First-principles data

formula & case & method & remark & result \\
\hline
fluorinated α-Al2O3(0001), with 5.1 terminal F and 5.1 bridging F per nm² & - & HSE06 ΔSCF on r²SCAN+rVV10 geometries & its lab check passed, but had no case like this; its calibration, in a metal, may not carry over & vacuum-referenced Al 2p3/2 XPS binding energy of the interior component at a depth of roughly 6 Å (calibrated to a single measured peak) 82.72 eV \\
H abstraction from adsorbed BH2OC(CF3)(CHC(CF3)(O)), giving BHOC(CF3)(CHC(CF3)(O))* + H*, on Rh(211) & - & r²SCAN+rVV10//rev-vdW-DF2 & not checked against measurements; the slab's lower magnetic state isn't used & ΔrE for separately adsorbed species -0.30 eV \\
a Si dangling bond (backed by two C and one N) near the interface of nitrided SiO2 on 4H-SiC(11-20) & 0.6 Å into the 4H-SiC from interface 2, total charge +1, reaction: Si-H + H in a bond of the channel → bare Si + H2 & HSE06 + transition-state theory with a kT/h prefactor & one path at one site in one model; the bonds that change differ from those named; this method missed its lab check & log10 kf (kf in s⁻¹, ZPE-corrected) at 125 °C 2.3; log10 kf (kf in s⁻¹, ZPE-corrected) at 400 °C 6.9; zero-point-corrected log10 of the reverse reaction rate in s⁻¹ at 125 °C -0.3; zero-point-corrected log10 of the reverse reaction rate in s⁻¹ at 400 °C 5.3 \\
gaseous SnFI⁻ & doublet, anion of: fluoroiodotin & ωB97X-D3(BJ) & - & harmonic vibrational frequency of mode 1 of 3 (ascending order) 106 cm-1; harmonic vibrational frequency of mode 2 of 3 (ascending order) 168 cm-1; harmonic vibrational frequency of mode 3 of 3 (ascending order) 487 cm-1 \\